First-principles data

DFT (LDA) predicts that monoclinic Tc3NiP4 (Pm, monoclinic) has a shear modulus of elasticity of 127 GPa and a Young's modulus E of 323 GPa.

DFT (r2SCAN) predicts that YSc3O6 (Ibca) has a shear modulus of elasticity of 79 GPa and a Young's modulus E of 206 GPa.

DFT (r2SCAN) gives TcCo5Al4 (P4/mmm) a shear modulus of elasticity of 111 GPa and a Young's modulus E of 275 GPa.

DFT (r2SCAN) predicts that hexagonal BaSrCaIn6O12 (P-6, hexagonal) has a shear modulus of elasticity of 65 GPa and a Young's modulus E of 169 GPa.

DFT (r2SCAN) gives Rh2PtSn4 (R-3m) a shear modulus of elasticity of 46 GPa and a Young's modulus E of 124 GPa.

DFT (r2SCAN) gives trigonal Ca4Sb2O9 (P-3c1, trigonal) a shear modulus of elasticity of 56 GPa and a Young's modulus E of 146 GPa.

DFT (r2SCAN) predicts that orthorhombic Ru3Al2Si4 (Cmcm, orthorhombic) has a shear modulus of elasticity of 106 GPa and a Young's modulus E of 271 GPa.

DFT (r2SCAN) predicts that rhombohedral CdAlSbS (R3m, rhombohedral) has a shear modulus of elasticity of 25 GPa and a Young's modulus E of 65 GPa.

DFT-PBEsol predicts that orthorhombic Sc2MgHf (Pmm2, orthorhombic) has a shear modulus of elasticity of 23 GPa and a Young's modulus E of 63 GPa.

r²SCAN+rVV10 gives tetragonal ordered MgTe0.8S0.2 (I-4, tetragonal) a shear modulus of elasticity of 14 GPa and a Young's modulus E of 39 GPa.

r²SCAN+rVV10 predicts that Sr3NiZn2 (Pnma) has a shear modulus of elasticity of 13 GPa and a Young's modulus E of 33 GPa.

r²SCAN+rVV10 gives trigonal BiGaTeO6 (P-31c, trigonal) a shear modulus of elasticity of 70 GPa and a Young's modulus E of 183 GPa.

r²SCAN+rVV10 gives orthorhombic CuAlTeSe (I212121, orthorhombic) a shear modulus of elasticity of 29 GPa and a Young's modulus E of 75 GPa.

DFT (r2SCAN) gives cubic Gd3Pd6Al2 (Im-3m, cubic) a shear modulus of elasticity of 47 GPa and a Young's modulus E of 122 GPa.

DFT-PBEsol predicts that La8Ge5Bi (I-4) has a shear modulus of elasticity of 29 GPa and a Young's modulus E of 73 GPa.

DFT (r2SCAN) predicts that orthorhombic V3Mn4Al (Pmmm, orthorhombic) has a shear modulus of elasticity of 84 GPa and a Young's modulus E of 196 GPa.

r²SCAN+rVV10 predicts that cubic Ni2HfGa (Fm-3m, cubic) has a shear modulus of elasticity of 41 GPa and a Young's modulus E of 114 GPa.

r²SCAN+rVV10 predicts that trigonal MgBe4Te5 (P3m1, trigonal) has a shear modulus of elasticity of 31 GPa and a Young's modulus E of 77 GPa.

DFT (r2SCAN) gives perovskite CaPbO3 a shear modulus of elasticity of 58 GPa and a Young's modulus E of 151 GPa.

r²SCAN+rVV10 gives monoclinic CuCrAs2S6 (C2/c, monoclinic) a shear modulus of elasticity of 18 GPa and a Young's modulus E of 46 GPa.

DFT (r2SCAN) predicts that perovskite NdCu3Mn4O12 (Im-3, cubic) has a shear modulus of elasticity of 115 GPa and a Young's modulus E of 295 GPa.

r²SCAN+rVV10 gives monoclinic BaPb2O2Te (P21/m, monoclinic) a shear modulus of elasticity of 16 GPa and a Young's modulus E of 41 GPa.

r²SCAN+rVV10 predicts that monoclinic In24MoAs7Te24 (Cm, monoclinic) has a shear modulus of elasticity of 17 GPa and a Young's modulus E of 42 GPa.

DFT (r2SCAN) predicts that Cs2CaTe2 (Ibam) has a shear modulus of elasticity of 4 GPa and a Young's modulus E of 12 GPa.

DFT (r2SCAN) gives Zr2AlN MAX phase a shear modulus of elasticity of 105 GPa and a Young's modulus E of 255 GPa.

DFT-PBEsol gives tetragonal Mg2Ir5SiB2 (P4/mbm, tetragonal) a shear modulus of elasticity of 125 GPa and a Young's modulus E of 322 GPa.

DFT (r2SCAN) gives AuSc7B24O48 (C2) a shear modulus of elasticity of 30 GPa and a Young's modulus E of 79 GPa.

DFT (r2SCAN) gives orthorhombic Ca3TaN3 (Cmcm, orthorhombic) a shear modulus of elasticity of 49 GPa and a Young's modulus E of 124 GPa.

DFT (r2SCAN) predicts that Pd7InSi2 (I4/mmm) has a shear modulus of elasticity of 55 GPa and a Young's modulus E of 148 GPa.

r²SCAN+rVV10 predicts that rhombohedral Bi8Se3 (R-3m, rhombohedral) has a shear modulus of elasticity of 19 GPa and a Young's modulus E of 50 GPa.

r²SCAN+U gives monoclinic SrMnP2O7 (P21/c, monoclinic) a shear modulus of elasticity of 37 GPa and a Young's modulus E of 94 GPa.

DFT (r2SCAN) gives rhombohedral ordered Ga0.5Al1.5O3 (R-3, rhombohedral) a shear modulus of elasticity of 145 GPa and a Young's modulus E of 366 GPa.